{"compound": "W5Mo (1 1 0)", "space_group": "P4/mmm, No. 123", "system": "6.7 Å thick film", "method": "DFT-PBEsol", "workfunction [eV]": 4.94}
{"compound": "ZrTiPd", "space_group": "I4mm", "system": "(110) surface, 11.2 Å film", "method": "DFT-r2SCAN", "workfunction [eV]": 3.83}
{"compound": "Ni3Sb (1 0 0)", "space_group": "I4/mmm, No. 139", "system": "5.5 Å thick film", "method": "DFT-HSE06", "workfunction [eV]": 4.58}
{"compound": "TaPt2 (0 0 1)", "space_group": "I4/mmm, No. 139", "system": "8.4 Å thick film", "method": "r²SCAN+SOC", "workfunction [eV]": 5.34}